DFT results

anatase TiO2 in I41/amd, -1% biaxial strain in the (100) plane by DFT-PBEsol -> conduction-band effective mass 0.55 m_e [experiment: unstrained TiO2 (anatase, I41/amd): electron mass = 1 m_e (single crystal)]